First-principles data

At the rev-vdW-DF2 level, MoO2I2(a) → MoOI2(a) + O(a) on the Mo(110) surface with a preadsorbed hydrogen density of 10.7 atoms/nm² (1.12 nm² cell) (remark: this method missed its lab check on clean surfaces' barriers) shows a transition-state energy relative to the gas-phase reactant of -4.31 eV and a TS energy shift, covered minus clean surface, gas-referenced of 1.55 eV.

At the RPBE//rev-vdW-DF2 level, the reaction NH3* → NH2* + H* on Ru(10-15) precovered with 1.8 acac per nm² (1.69 nm² cell, acac: acetylacetonate) (remark: any barrier to entering the layer is left out) shows a transition-state energy relative to the gas-phase reactant of 0.41 eV.

At the r2SCAN+rVV10//rev-vdW-DF2 level, Si2Cl6* → 2 SiCl3* on Si-terminated tetragonal MoSi2(112) with 19.4 Mo/nm² preadsorbed (1.24 nm² cell) (remark: the same calculation in rev-vdW-DF2 missed its lab check on clean surfaces' barriers; only an estimate, as no saddle converged; a reactant or product has no intact minimum) shows a transition-state energy relative to the gas-phase reactant of -1.51 eV.

At the optB88-vdW//rev-vdW-DF2 level, the reaction H2O2* → OOH* + H* on Ir(111) precovered with 1.9 hfac per nm² (1.61 nm² cell, hfac: hexafluoroacetylacetonate) (remark: the same calculation in rev-vdW-DF2 missed its lab check on clean surfaces' barriers; the barrier may be far too high, as the path may not begin at the reactant's lowest pose; any barrier to entering the layer is left out; only an estimate, as no saddle converged; a reactant or product has no intact minimum; further bonds break past the saddle) shows a transition-state energy relative to the gas-phase reactant of -0.22 eV.